crystal	space group	functional	result
Co3N	P-6m2	PET-OMat-S (machine-learned potential)	average volume per atom 9.6 Å³ per atom
KLaPbSeTe2	Cmcm	r²SCAN	hole effective mass (harmonic mean over directions) 0.642 m₀